Simulation summary

According to PBEsol, the cesium rubidium bismuth oxide CsRbBi2O5 (P1, triclinic) has a ΔHf of -1.29 eV atom⁻¹. At the PBEsol level, At2 Pb1 (P6_3mc, hexagonal) (remark: doubtful: it includes the strain energy of another functional's geometry) shows a ΔHf of -0.67 eV atom⁻¹. According to TM, C10H4Br2N4S4 (P21/c) (remark: doubtful: it includes the strain energy of another functional's geometry) has a ΔHf of 0.16 eV atom⁻¹. Experiment gives ZnSnP2 (I-42d) a formation enthalpy of -86.6 kJ/mol. According to r2SCAN, zinc tin phosphide (ZnSnP2) (Aem2, orthorhombic) has a ΔHf of -0.24 eV atom⁻¹. At the SevenNet-0 (machine-learned potential) level, CuLi2InF6 (R3) shows a ΔHf of -2.34 eV atom⁻¹. According to PBEsol, Fe3Ge (Pm-3n) has a ΔHf of -0.12 eV atom⁻¹. At the r2SCAN level, intermetallic ScZrCoZn (P4mm, tetragonal) shows a ΔHf of -0.36 eV atom⁻¹. According to PBEsol+D3, Ge1 S4 Si1 (P1, triclinic) (remark: doubtful: it includes the strain energy of another functional's geometry) has a ΔHf of -0.59 eV atom⁻¹. According to PBEsol, the lanthanum silver nitride LaAgN (P4/nmm, tetragonal) has a ΔHf of -0.57 eV atom⁻¹. According to LDA, the magnesium tin zinc oxide Mg2Sn5ZnO8 (P4mm, tetragonal) (remark: doubtful: it includes the strain energy of another functional's geometry) has a ΔHf of -1.83 eV atom⁻¹. According to WC, Li3 Sb1 Se4 (I4/mmm, tetragonal) has a ΔHf of -0.72 eV atom⁻¹. According to r2SCAN, B2 Ba1 In2 O7 (Cmcm, orthorhombic) has a ΔHf of -2.41 eV atom⁻¹.